Computed values

- Si(100)-2×1 surface saturated with H–Si–Si–OH dimers, all oriented the same way within a row, surface Si atom (bonded to O and 2 Si, and to C of the adsorbate; 1.4 Å below the adsorbate-free surface's top heavy atom) beside reacted C2H4 (inserted into a surface Si-Si bond), surface concentration Γ = 0.85 nm⁻²: r2SCAN ΔSCF on r2SCAN+rVV10 geometries (remark: other products may be lower) Si 2p3/2 BE (vs. E_vac of the adsorbate-free surface, one-point calibration to experiment) 104.67 eV, Si 2p3/2 BE shift from the substrate signal 1.10 eV, initial-state Si 2p3/2 chemical shift referenced to the substrate signal 0.48 eV, final-state relaxation term in BE(Si 2p3/2) − BE(substrate Si 2p3/2) 0.62 eV
- hydroxylated α-cristobalite SiO2(101) (single silanols, 4.9 OH/nm²), Si atom (in C5H15N2Si; bonded to 2 N and C, and to O of the surface) of the adsorbed product of the step O-H* + SiMe2(NMe2)2 → O-SiMe(NMe2)2* + CH4, surface concentration Γ = 0.61 nm⁻²: PBEsol ΔSCF on r2SCAN+rVV10 geometries (remark: its lab check passed, but had no case like this; the product may have lower forms) Si 2p3/2 BE (vs. E_vac of the adsorbate-free surface, one-point calibration to experiment) 106.89 eV, Si 2p3/2 BE shift from the substrate signal -1.51 eV